Calculated properties

Within DFT (PBEsol), a neutral Pd vacancy in tetragonal ScPdAuAg in I-4m2, no. 119 (32 atoms per supercell, pure elements as reference) is found to have an E_f of 2.02 eV.

A neutral Pb vacancy in orthorhombic Pb2CdS3 in Immm, no. 71 (calculated in a cell of 30 atoms) was studied in HSE06 hybrid DFT, where its theoretical max. energy gap near EF equals 1.443 eV and its theoretical HOMO-LUMO gap equals 0.000 eV.

Within HSE06 hybrid DFT, a Ni substitutional on Pt in cubic CaLaPt4 in F-43m, no. 216 (1 out of 16) is found to have a substitution energy E_sub of 1.16 eV.

Within r2SCAN+rVV10, orthorhombic CdHgOSe in Pca2_1, no. 29 is found to have a theoretical band gap of 0.00 eV.